* K₆CoSe₄ (P6₃mc): r2SCAN+rVV10 shifted to the HSE06 gap calculated onset–gap separation (E_onset − E_gap) 0.06 eV, direct optical absorption onset E_onset at 10 μm⁻¹ 2.97 eV, 589 nm absorption coefficient due to k-conserving transitions 0.00 per μm, ideal solar conversion efficiency of a 0.5 micron thick PV cell without phonon-assisted absorption 8.5 %
* RbSrFe2Br8 (P1): r2SCAN+U+rVV10 shifted to the HSE06 gap calculated onset–gap separation (E_onset − E_gap) 0.17 eV, direct optical absorption onset E_onset at 10 μm⁻¹ 3.24 eV, 589 nm absorption coefficient due to k-conserving transitions 0.012 per μm, ideal solar conversion efficiency of a 0.5 micron thick PV cell without phonon-assisted absorption 14.4 %
* Ca₂HfSnN₄ (P2/m): r2SCAN shifted to the HSE06 gap calculated onset–gap separation (E_onset − E_gap) 0.22 eV, direct optical absorption onset E_onset at 10 μm⁻¹ 3.05 eV, 589 nm absorption coefficient due to k-conserving transitions 0.00 per μm, ideal solar conversion efficiency of a 0.5 micron thick PV cell without phonon-assisted absorption 11.6 %
* ZrGeTeSe₃ (Cmc2₁): r2SCAN+rVV10 shifted to the HSE06 gap calculated onset–gap separation (E_onset − E_gap) 0.44 eV, direct optical absorption onset E_onset at 10 μm⁻¹ 2.16 eV, 589 nm absorption coefficient due to k-conserving transitions 8.4 per μm, ideal solar conversion efficiency of a 0.5 micron thick PV cell without phonon-assisted absorption 19.6 %
* Bi₂CuScSe₅ (Cmc2₁): r2SCAN+rVV10 shifted to the HSE06 gap calculated onset–gap separation (E_onset − E_gap) 0.37 eV, direct optical absorption onset E_onset at 10 μm⁻¹ 2.16 eV, 589 nm absorption coefficient due to k-conserving transitions 9.2 per μm, ideal solar conversion efficiency of a 0.5 micron thick PV cell without phonon-assisted absorption 21.9 %
* MnIn₂IO₈ (Cmmm): r2SCAN shifted to the HSE06 gap calculated onset–gap separation (E_onset − E_gap) 1.08 eV, direct optical absorption onset E_onset at 10 μm⁻¹ 4.33 eV, 589 nm absorption coefficient due to k-conserving transitions 0.00 per μm, ideal solar conversion efficiency of a 0.5 micron thick PV cell without phonon-assisted absorption 1.2 %
* Cr(Se2O5)(SeO4) (Cc): r2SCAN shifted to the HSE06 gap calculated onset–gap separation (E_onset − E_gap) 0.21 eV, direct optical absorption onset E_onset at 10 μm⁻¹ 2.68 eV, 589 nm absorption coefficient due to k-conserving transitions 3.1 per μm, ideal solar conversion efficiency of a 0.5 micron thick PV cell without phonon-assisted absorption 21.1 %
* RaGaSnH (P3m1): r2SCAN+rVV10 shifted to the HSE06 gap calculated onset–gap separation (E_onset − E_gap) 0.03 eV, direct optical absorption onset E_onset at 10 μm⁻¹ 1.34 eV, 589 nm absorption coefficient due to k-conserving transitions 19 per μm, ideal solar conversion efficiency of a 0.5 micron thick PV cell without phonon-assisted absorption 22.4 %
* SnV₃S₆ (P6₃/mcm): r2SCAN shifted to the HSE06 gap calculated onset–gap separation (E_onset − E_gap) 0.08 eV, direct optical absorption onset E_onset at 10 μm⁻¹ 0.73 eV, 589 nm absorption coefficient due to k-conserving transitions 37 per μm, ideal solar conversion efficiency of a 0.5 micron thick PV cell without phonon-assisted absorption 14.5 %
* RbPb2Nb3O10 (P4/mmm): r2SCAN shifted to the HSE06 gap calculated onset–gap separation (E_onset − E_gap) 1.49 eV, direct optical absorption onset E_onset at 10 μm⁻¹ 4.40 eV, 589 nm absorption coefficient due to k-conserving transitions 0.00 per μm, ideal solar conversion efficiency of a 0.5 micron thick PV cell without phonon-assisted absorption 0.1 %
* C₄H₅N₅O₄ (Pc): r2SCAN+rVV10 shifted to the HSE06 gap calculated onset–gap separation (E_onset − E_gap) 0.02 eV, direct optical absorption onset E_onset at 10 μm⁻¹ 2.57 eV, 589 nm absorption coefficient due to k-conserving transitions 0.00 per μm, ideal solar conversion efficiency of a 0.5 micron thick PV cell without phonon-assisted absorption 12.6 %
* LiInSe₂ (lithium indium selenide) (R3̄m): r2SCAN shifted to the HSE06 gap calculated onset–gap separation (E_onset − E_gap) 0.96 eV, direct optical absorption onset E_onset at 10 μm⁻¹ 3.24 eV, 589 nm absorption coefficient due to k-conserving transitions 0.19 per μm, ideal solar conversion efficiency of a 0.5 micron thick PV cell without phonon-assisted absorption 9.4 %